Calculated properties

beryllium in place of an nickel atom in amorphous Ni50Ta50 (mean value over the sites sampled) was studied in DFT (r2SCAN) (remark: not checked against measurements; a learned potential made the glass; only 2 sites gave a value; sites were chosen for an easy hop of the host's atom), where its solute–vacancy binding energy for an adjacent Ni vacancy (positive = attraction) equals -0.20 eV and its migration barrier into a neighboring Ni vacancy equals 1.63 eV.
tungsten in place of an nickel atom in amorphous Ni50Zr50 (mean value over the sites sampled) was studied in PBEsol on r²SCAN geometries (remark: not checked against measurements; a learned potential made the glass; only 1 site gave a value; sites were chosen for an easy hop of the host's atom), where its solute–vacancy binding energy for an adjacent Ni vacancy (positive = attraction) equals -0.22 eV and its migration barrier into a neighboring Ni vacancy equals 0.61 eV.
Ag on Ni's site in amorphous Ni50Zr50 (mean over sites) was studied in RPBE on r²SCAN geometries (remark: not checked against measurements; a learned potential made the glass; only 1 site gave a value; sites were chosen for an easy hop of the host's atom), where its solute–vacancy binding energy for an adjacent Ni vacancy (positive = attraction) equals -0.16 eV and its migration barrier into a neighboring Ni vacancy equals 0.22 eV.
Within DFT (r2SCAN), tantalum in place of an nickel atom in amorphous Ni50Ta50 (mean value over the sites sampled) (remark: not checked against measurements; a learned potential made the glass; only 2 sites gave a value; sites were chosen for an easy hop of the host's atom) is found to have a solute–vacancy binding energy for an adjacent Ni vacancy (positive = attraction) of 0.21 eV.
Y on Ni's site in amorphous Ni50Ta50 (mean over sites) was studied in DFT (r2SCAN) (remark: not checked against measurements; a learned potential made the glass; some hops differ from the host atom's; only 1 site gave a value; sites were chosen for an easy hop of the host's atom), where its solute–vacancy binding energy for an adjacent Ni vacancy (positive = attraction) equals 0.07 eV.
hafnium in place of an nickel atom in amorphous Ni55W45 (mean value over the sites sampled) was studied in DFT (r2SCAN) (remark: not checked against measurements; a learned potential made the glass; some hops differ from the host atom's; only 2 sites gave a value; sites were chosen for an easy hop of the host's atom), where its solute–vacancy binding energy for an adjacent Ni vacancy (positive = attraction) equals 0.24 eV.
tantalum in place of an nickel atom in amorphous Ni50Zr50 (mean value over the sites sampled) was studied in PBEsol on r²SCAN geometries (remark: not checked against measurements; a learned potential made the glass; only 1 site gave a value; sites were chosen for an easy hop of the host's atom), where its solute–vacancy binding energy for an adjacent Ni vacancy (positive = attraction) equals -0.20 eV and its migration barrier into a neighboring Ni vacancy equals 0.32 eV.